{"compound": "amorphous InGaZnO4 of low density (4.75 g/cm³)", "system": "O atom (bonded to 1 In, 1 Ga and 1 Zn; to 2 In, 1 Ga and 1 Zn without the defect; 3.76 Å from the defect) at an O vacancy (charge 0; the missing O was bonded to 3 In and 1 Ga; nearest metals In at 2.0 Å, Ga at 2.0 Å, In at 2.2 Å, In at 2.5 Å and Zn at 3.5 Å)", "method": "HSE06 on r2SCAN geometries", "remark": "such values missed their lab check; a learned potential made the glass", "¹⁷O quadrupole coupling constant (C_Q) [MHz]": 4.70}